## rubidium gallium chromium oxide RbGaCr2O8 in No. 12
HSE06 results
computed maximum gap around the Fermi energy: 3.764 eV
computed E_gap (HOMO-LUMO): 3.764 eV

## magnesium lead sulfide Mg2Pb3S5 in No. 12
HSE12 results
computed maximum gap around the Fermi energy: 0.866 eV
computed E_gap (HOMO-LUMO): 0.866 eV

## lithium magnesium cobalt fluoride Li2MgCoF6 in No. 146
SOGGA11-X results
computed maximum gap around the Fermi energy: 8.800 eV
computed E_gap (HOMO-LUMO): 8.800 eV
largest on-site spin moment: 2.795 μB

## yttrium scandium oxide Y3ScO6 in No. 148, point defect La_{Y}, 1 in 12
r2SCAN results
computed maximum gap around the Fermi energy: 5.032 eV
computed E_gap (HOMO-LUMO): 5.032 eV

## silver vanadium fluoride AgVF6 in No. 12, neutral point defect v_{V}, 32-atom cell
HSE06 results
remark: doubtful: the run may have ended in a false, metastable or unconverged electronic or spin state
computed maximum gap around the Fermi energy: 1.224 eV
computed E_gap (HOMO-LUMO): 0.355 eV
net spin magnetization integrated over the cell: 1 μB
largest on-site spin moment: 0.821 μB

## Ac2SH4 in No. 166, point defect P_{S}, 1 in 7
HSE06 results
computed maximum gap around the Fermi energy: 2.411 eV
computed E_gap (HOMO-LUMO): 1.035 eV
net spin magnetization integrated over the cell: 1 μB
largest on-site spin moment: 0.588 μB

## Al2TaNbO8 in Cm, neutral Al vacancy (site 1 of 2), 36-atom cell
HSE06 results
computed maximum gap around the Fermi energy: 2.809 eV
computed E_gap (HOMO-LUMO): 1.896 eV
net spin magnetization integrated over the cell: 3 μB
largest on-site spin moment: 0.764 μB

## Bi2Al4O9 in Pbam, Co substituting for Al (6-fold site), 1 in 8
GW (G₀W₀@r2SCAN) results
computed maximum gap around the Fermi energy: 3.719 eV
computed E_gap (HOMO-LUMO): 3.719 eV